Calculated properties

[r²SCAN+rVV10] Cs2TaCl6(1 1 1) slab (Fm-3m), Cs termination above 3 Cl, from the bulk band edges: valence band maximum below the vacuum level = 3.91 eV
[r²SCAN+rVV10] Rb2PuCl5(0 1 0) slab (Pnma), Rb termination above Cl: energy of occupied surface states above the valence band maximum = 0.36 eV, direction-averaged surface stress (tensile positive) = 0.2 N/m